DFT results

HSE06 hybrid DFT run on Ni2InO4 [I41/amd], S(O) defect, 1 in 16 (remark: doubtful: the cells may be in different spin or electronic states, so their differences needn't come from the stated change) finished: electronic DOS in a window of about ±0.4 eV centered on the Fermi energy = 0.111 states/eV per atom
HSE06 hybrid DFT run on Sc3Co2Zn3 [P31m] (remark: doubtful: it relaxed to a cell whose proportions differ from the given one's by over 8%) finished: electronic DOS in a window of about ±0.4 eV centered on the Fermi energy = 0.477 states/eV per atom
r2SCAN meta-GGA run on Hf5TiC2N4 [C2/m], Zr(Hf) defect (site 2 of 3), 10% Zr finished: electronic DOS in a window of about ±0.4 eV centered on the Fermi energy = 0.273 states/eV per atom
r2SCAN meta-GGA run on Sc2RuZn2 [I4/mmm] finished: electronic DOS in a window of about ±0.4 eV centered on the Fermi energy = 0.345 states/eV per atom